Computed values

RPBE gives Ta self-diffusion along the Σ5 (310)[001] symmetric tilt grain boundary in bcc Ta (remark: the same calculation in r2SCAN missed its lab check) a migration barrier of the Ta vacancy (along [001]) of 1.11 eV, a migration barrier of the Ta vacancy (along [1-30]) of 1.11 eV, a migration barrier of the Ta self-interstitial (along [001]) of 0.83 eV and a migration barrier of the Ta self-interstitial (along [1-30]) of 0.83 eV.